{"compound": "Ag4SnSe5", "space_group": "I4/m", "system": "neutral Ag vacancy, 40-atom cell", "method": "r²SCAN", "density of electronic states g(E) within roughly 0.4 eV on either side of the Fermi level [states/eV per atom]": 0.434}
{"compound": "PbS5Sr4", "space_group": "I4/mmm, tetragonal", "system": "S-site Sb (Sb(S)) (next to 6 Sr), 1 in every 25 substituted", "method": "r²SCAN", "remark": "doubtful", "maximum atom-resolved spin moment [μ_B]": 0.511}
{"compound": "AsS2", "system": "neutral S vacancy (next to 2 As) in a sheet, 30-atom cell", "method": "HSE06", "remark": "doubtful", "electron affinity [eV]": 3.53}
{"compound": "RhV", "space_group": "Cmmm, orthorhombic", "method": "PBEsol", "calculated E_gap [eV]": 0.00}
{"compound": "Li7O6Ta", "space_group": "R3, rhombohedral", "system": "Li-site Sn (Sn(Li)) (site 1 of 3), 1 in every 14 substituted", "method": "mBJ", "M_tot per cell [μ_B]": 1, "maximum atom-resolved spin moment [μ_B]": 0.246}
{"compound": "powellite (calcium molybdate)", "system": "(001)-oriented surface, 5.7 Å thick layer", "method": "SevenNet-l3i5 (machine-learned potential)", "surface energy [J/m2]": 0.36}
{"compound": "Co2IrW", "system": "(010) surface slab, film thickness ca. 9 Å, Miller–Bravais indices {10-10} in the hexagonal parent, Ru substitution at the outermost Ir positions", "method": "PBEsol", "density of electronic states g(E) within roughly 0.2 eV on either side of the Fermi level [states/eV per atom]": 1.075, "degree of spin polarisation around EF [%]": 14.46, "maximum atom-resolved spin moment [μ_B]": 0.474}
{"compound": "Ge4Si2Ti3", "space_group": "C2, monoclinic", "method": "HSE06", "calculated E_gap [eV]": 0.00}
{"compound": "HfRe2S3Se2Te", "space_group": "Cm, monoclinic", "method": "rev-vdW-DF2", "remark": "doubtful: the cell and its end members may not have kept one structure", "mixing enthalpy with respect to Cm Hf3S3Se2Te and Cm Re3S3Se2Te [meV atom⁻¹]": -106.7}
{"compound": "orthorhombic dichromium boride", "system": "(010)-oriented surface, 5.5 Å thick layer", "method": "r2SCAN+rVV10", "electron work function [eV]": 4.13, "expt.": "Cr2B (Fddd): work function 2.46 eV (extrapolated to 0 K from linear high-temperature dependence)"}
{"compound": "MnPd9Ti2", "space_group": "P4/mmm, tetragonal", "system": "Mn-site Mg (Mg(Mn)), 1 in every 4 substituted", "method": "r²SCAN", "density of electronic states g(E) within roughly 0.4 eV on either side of the Fermi level [states/eV per atom]": 0.535, "degree of spin polarisation around EF [%]": 3.48, "M_tot per cell [μ_B]": 13.18, "maximum atom-resolved spin moment [μ_B]": 4.319}
{"compound": "AuBaS3Sc", "space_group": "P2_1/m, monoclinic", "system": "(010)-oriented surface, 5.9 Å thick layer", "method": "PBEsol", "surface energy [J/m2]": 0.71}